{"formula": "UPd2Cs2Se4", "sg": "C2/m, #12", "xc": "r2SCAN+rVV10", "magnetisation μ0M [T]": 0.067, "spin polarization P at the Fermi energy [%]": 14}
{"formula": "iron cobaltite", "sg": "Imma, #74", "xc": "r2SCAN+U", "hull distance [meV atom⁻¹]": 29, "theoretical density [g/cm³]": 5.57}
{"formula": "InZn2Ca2", "sg": "Immm, #71", "xc": "DFT-r2SCAN", "⟨q_Bader⟩(Ca) [e]": 1.33, "⟨q_Bader⟩(Zn) [e]": -0.81, "⟨q_Bader⟩(In) [e]": -1.05}
{"formula": "Sc2HfZr3N6", "sg": "C2/m", "xc": "DFT-r2SCAN", "Fermi-level DOS projected onto Sc 3d orbitals (per eV per Sc atom)": 0.26, "Fermi-level DOS projected onto Hf 5d orbitals (per eV per Hf atom)": 0.32, "Fermi-level DOS projected onto Zr 4d orbitals (per eV per Zr atom)": 0.55, "Fermi-level DOS projected onto N 2p orbitals (per eV per N atom)": 0.094}
{"formula": "Pt2Mg3Sr", "sg": "C2/m, #12", "xc": "DFT-r2SCAN", "average volume per atom [Å³/atom]": 21.6}
{"formula": "Ge3SiO8", "sg": "P3221, #154", "xc": "DFT-r2SCAN", "⟨q_Bader⟩(Ge) [e]": 2.57, "⟨q_Bader⟩(Si) [e]": 3.34, "⟨q_Bader⟩(O) [e]": -1.38}
{"formula": "SnI4", "sg": "P-43m", "xc": "r2SCAN+rVV10", "mean Sn Bader volume [Å3]": 22.2, "mean I Bader volume [Å3]": 50.7}
{"formula": "Ni3PtTe8", "sg": "C2/m", "xc": "r2SCAN+rVV10", "⟨q_Bader⟩(Ni) [e]": 0.08, "⟨q_Bader⟩(Pt) [e]": -0.47, "⟨q_Bader⟩(Te) [e]": 0.03}
{"formula": "AuAgCuPd", "sg": "P4mm, #99", "xc": "DFT-r2SCAN", "⟨q_Bader⟩(Pd) [e]": -0.22, "⟨q_Bader⟩(Cu) [e]": 0.32, "⟨q_Bader⟩(Ag) [e]": 0.16, "⟨q_Bader⟩(Au) [e]": -0.26}
{"formula": "Rh3Fe2CuS8", "sg": "R3m, #160", "xc": "r2SCAN shifted to the HSE06 gap", "theoretical energy difference ΔE (absorption onset minus band gap) [eV]": 0.35, "photon energy hν at the 10 per micron onset of direct absorption [eV]": 1.16, "direct absorption coefficient at 589 nm [per μm]": 27, "ideal solar cell efficiency for a 0.5 μm thick absorber with direct absorption only [%]": 18.3}
{"formula": "C26H26Br2CuN6O2S2", "sg": "P-1, #2", "xc": "r2SCAN+rVV10", "DOS effective mass md* of the conduction band [m_e]": 10, "300 K effective density of conduction-band states NC [cm⁻³]": 8e+20, "separation between the lowest conduction band and the next one of the same spin [eV]": 1.44, "ΔE from CBM to opposite-spin CBM [eV]": 1.44, "hole effective mass mp* [m_e]": 6.6, "effective hole mass for density of states calculations [m_e]": 5.8}
{"formula": "Pd3TiSr2As4", "sg": "P-4m2, #115", "xc": "DFT-r2SCAN", "size of the Ti NMR quadrupolar coupling CQ [MHz]": 11.4, "highest zero-field quadrupole resonance frequency of the Ti nuclei [MHz]": 2.44}
{"formula": "Ir3MgSi7", "sg": "R-3c, #167", "xc": "DFT-r2SCAN", "D(EF) [per eV per atom]": 0.26}
{"formula": "YbI3O9", "sg": "P21/c, #14", "xc": "DFT-r2SCAN", "⟨q_Bader⟩(Yb) [e]": 2.28, "⟨q_Bader⟩(I) [e]": 2.74, "⟨q_Bader⟩(O) [e]": -1.17}
{"formula": "SrSbSe2F", "sg": "P4/nmm, #129", "xc": "r2SCAN+rVV10", "Fermi-level DOS projected onto Sr 4d orbitals (per eV per Sr atom)": 0.00, "Fermi-level DOS projected onto Sb 5s orbitals (per eV per Sb atom)": 0.002, "Fermi-level DOS projected onto Sb 5p orbitals (per eV per Sb atom)": 0.013, "Fermi-level DOS projected onto Se 4p orbitals (per eV per Se atom)": 0.004, "Fermi-level DOS projected onto F 2p orbitals (per eV per F atom)": 0.00}
{"formula": "CrBaSe2F", "sg": "P21/m, #11", "xc": "r2SCAN shifted to the HSE06 gap", "n(0)": 2.51, "high-frequency relative permittivity": 6.28, "refractive index at 589 nm": 2.97, "long-wavelength refractive-index anisotropy": 0.513, "Δn at 589 nm": 1.043, "photon energy hν at the 1 per micron onset of direct absorption [eV]": 2.21}
{"formula": "Cu3AsSe2S2", "sg": "Fmm2", "xc": "DFT-r2SCAN", "Se 4p-band center vs. EF (occupied states) [eV]": -3.86, "3p-projected electron count per S site in the occupied bands": 4.7, "S 3p-band center vs. EF (occupied states) [eV]": -4.51}
{"formula": "Ir2GaBiS6", "sg": "P21/m, #11", "xc": "DFT-r2SCAN", "mean Bi Bader volume [Å3]": 22.1, "mean Ga Bader volume [Å3]": 13.0, "mean Ir Bader volume [Å3]": 15.9, "mean S Bader volume [Å3]": 22.2}
{"formula": "InRaSb", "sg": "Pnma, #62", "xc": "r2SCAN+rVV10", "color coordinate L*": 73, "CIE a*": -3, "yellowness (b*)": 2, "CIELAB chroma C*": 4}
{"formula": "Ta4MnBa3O15", "sg": "P4/mbm, #127", "xc": "r2SCAN+U shifted to the HSE06 gap", "n(0)": 2.20, "high-frequency relative permittivity": 4.82, "refractive index at 589 nm": 2.29, "long-wavelength refractive-index anisotropy": 0.100, "Δn at 589 nm": 0.153, "photon energy hν at the 1 per micron onset of direct absorption [eV]": 3.34}
{"formula": "PbCa5Se6", "sg": "C2/m, #12", "xc": "r2SCAN+rVV10", "conduction-band effective mass [m_e]": 0.44}
{"formula": "Ni2HfCa", "sg": "P4/mmm, #123", "xc": "DFT-r2SCAN", "abs. cross section per particle volume (small sphere in water, 400–700 nm) [μm²/μm³]": 25, "abs. cross section per particle volume (small sphere in water, 700–1350 nm) [μm²/μm³]": 6.2}
{"formula": "CaMg2Ti2O7", "sg": "Cmc21", "xc": "DFT-r2SCAN", "VB1–VB2 splitting [eV]": 0.01}
{"formula": "KCrVBr6", "sg": "P-31c", "xc": "r2SCAN+U+rVV10", "hull distance [meV atom⁻¹]": 28, "theoretical density [g/cm³]": 3.78}